Simulation summary

Crystal & Symmetry & Method & Result & expt. \\
\hline
tetragonal HfGeTe & P4/nmm & r²SCAN+D4 & width of the hyperbolic range of photon energy 0.50 eV; chroma C* 8; lightness L* 67; redness a* -1; yellowness b* -8; least plasma energy over polarisations 1.16 eV & - \\
tetragonal BaAg$_2$Se$_2$ & I4$_1$/amd & r²SCAN+rVV10 & density 5.89 g/cm³; energy above competing phases 60 meV/atom; cohesive energy 3.78 eV/atom & - \\
monoclinic rhodium ditelluride & C2/m & r2SCAN & density 8.22 g/cm³; energy above competing phases -44 meV/atom; cohesive energy 3.80 eV/atom; states at Fermi level 0.20 per eV per atom & RhTe2 (pyrite, Pa-3): density 8.89 g/cm³ (polycrystal, X-ray density from lattice parameter) \\
La2Te & I4/mmm & linear response in PBEsol & electron-phonon coupling λ 0.63 & - \\